First-principles data

Crystal	Space group	Case	Method	Remark	Result
hexagonal La2O3	P-3m1	interstitial W	DD-RSH-CAM	a lower state may be missing; spin-orbit coupling matters here, and is left out; less sure for a partly filled d or f shell; r2SCAN misplaces the host's 4f levels; the host's gap may be too wide; this method missed its lab check	transition level ε(+4/+2) measured from the VBM 3.76 eV; transition level ε(+4/+2) measured down from the CBM 2.52 eV; transition level ε(+2/+1) measured from the VBM 4.16 eV; transition level ε(+2/+1) measured down from the CBM 2.12 eV; transition level ε(+1/0) measured from the VBM 4.91 eV; transition level ε(+1/0) measured down from the CBM 1.37 eV
monoclinic HfO2	P21/c	Ir on Hf's site, net spin 1 μB at charge -4 and 0 μB at charge -5, in a metastable form at charge -4	DFT (r2SCAN)	it has rearranged away from the named sites; one charge is never the lowest (negative U); this method missed its lab check	transition level ε(-4/-5) measured from the VBM 3.70 eV; transition level ε(-4/-5) measured down from the CBM 0.89 eV
2H-MoS₂	-	zinc-for-molybdenum substitution (Zn(Mo))	hybrid DFT (HSE06)	-	transition level ε(0/-1) measured from the VBM 0.22 eV; transition level ε(0/-1) measured down from the CBM 1.22 eV; transition level ε(-1/-2) measured from the VBM 1.05 eV; transition level ε(-1/-2) measured down from the CBM 0.40 eV
wurtzite AlN	-	arsenic-for-aluminum substitution (As(Al))	DD-RSH-CAM	-	transition level ε(+2/0) measured from the VBM 3.95 eV; transition level ε(+2/0) measured down from the CBM 2.45 eV; transition level ε(0/-2) measured from the VBM 5.18 eV; transition level ε(0/-2) measured down from the CBM 1.22 eV
ordered InAs₀.₂₅P₀.₇₅	No. 215	interstitial hydrogen atom (Hᵢ), an ordered alloy	r2SCAN+rVV10 with HSE06 band edges	a charge may not be stable; a lower state may be missing	transition level ε(+1/-1) measured from the VBM 1.04 eV; transition level ε(+1/-1) measured down from the CBM 0.11 eV
diamond cubic Si	Fd-3m	Au on Si's site next to In on Si's site, net spin 1 μB at charge +1 and 2 μB at charge 0	HISS	the spin is unsure; this method missed its lab check	transition level ε(+1/0) measured from the VBM 0.24 eV; transition level ε(+1/0) measured down from the CBM 1.18 eV
ordered Sc₀.₁₂₅Al₀.₈₇₅N	No. 8	hafnium-for-scandium substitution (Hf(Sc)), an ordered alloy	r2SCAN with HSE06 band edges + a polaron self-interaction correction	spin-orbit coupling matters here, and is left out; less sure for a partly filled d or f shell; the host's gap may be too narrow; this method missed its lab check	transition level ε(+1/0) measured from the VBM 4.80 eV; transition level ε(+1/0) measured down from the CBM 0.54 eV
wurtzite BeO	-	oxygen vacancy (V(O)), in its lowest form at each charge	hybrid DFT (HSE06)	not checked against measurements	transition level ε(+2/+1) measured from the VBM 3.96 eV; shift per unit pressure of the (+2/+1) defect level measured from the valence band edge, ET − EV -24 meV/GPa; shift per unit pressure of the (+2/+1) trap depth measured from the conduction band edge, EC − ET 74 meV/GPa
cubic AlAs	-	oxygen-for-arsenic substitution (O(As))	hybrid DFT (HSE06)	a charge may not be stable; this method missed its lab check	transition level ε(+1/0) measured from the VBM 1.39 eV; transition level ε(+1/0) measured down from the CBM 0.69 eV; transition level ε(0/-1) measured from the VBM 1.42 eV; transition level ε(0/-1) measured down from the CBM 0.67 eV
Ge on Se's site in free-standing monolayer 2H-WSe2	-	-	rev-vdW-DF2	such values missed their lab check	transition level ε(-1/-2) measured from the VBM 1.78 eV; transition level ε(-1/-2) measured down from the CBM -0.18 eV; Fermi-level position of the -1/-2 charge-state transition, with the vacuum level as zero -3.54 eV
cubic GaP	-	interstitial arsenic atom (Asᵢ)	DD-RSH-CAM	a lower state may be missing; the guest may have taken a host atom's site; this method missed its lab check	transition level ε(+1/0) measured from the VBM 1.03 eV; transition level ε(+1/0) measured down from the CBM 1.28 eV
4H-SiC	No. 186	interstitial titanium atom (Tiᵢ), net spin 1 μB at charge +3 and 2 μB at charge +2	hybrid DFT (HSE06)	-	transition level ε(+3/+2) measured from the VBM 0.75 eV; transition level ε(+3/+2) measured down from the CBM 2.39 eV